{"compound": "MoNi3", "space_group": "Pmmn", "method": "r²SCAN", "distance from Mo to its farthest first-shell neighbor [Å]": 2.571}